WMoS2Te2 [Pm], Sb substituting for Te (site 2 of 4), 1 in 8 by r2SCAN+rVV10 -> ΔE_sub 1.21 eV
ordered Cd0.25Zn0.75Se0.5Te0.5 [Amm2], As incorporated on the Te sublattice (As_Te) (next to 2 Cd and 2 Zn), on 1 of 8 sublattice sites by PBEsol -> ΔE_sub 1.10 eV
AgSn5 [Fmmm], Cd incorporated on the Ag sublattice (Cd_Ag), on 1 of 4 sublattice sites by PBEsol -> ΔE_sub 0.26 eV
GaAl4BP6 [P1], Cd incorporated on the Al sublattice (Cd_Al) (site 2 of 4), on 1 of 8 sublattice sites by MACE-MPA-0 (machine-learned potential) -> ΔE_sub 1.29 eV
monoclinic ZrO2, Zn incorporated on the Zr sublattice (Zn_Zr), on 1 of 8 sublattice sites by r2SCAN -> ΔE_sub 10.93 eV
La2PdAu3Ge4 [P4mm], Pt incorporated on the Au sublattice (Pt_Au) (5-fold site), on 1 of 12 sublattice sites by WC (remark: doubtful: it includes the strain energy of another functional's geometry) -> ΔE_sub -1.04 eV
BeLa3AlS7 [P63], Bi incorporated on the S sublattice (Bi_S) (site 1 of 3), on 1 of 28 sublattice sites by PBEsol -> ΔE_sub 4.43 eV
CaB2GeO6 [R-3], Ga incorporated on the Ge sublattice (Ga_Ge), on 1 of 4 sublattice sites by r2SCAN -> ΔE_sub 1.77 eV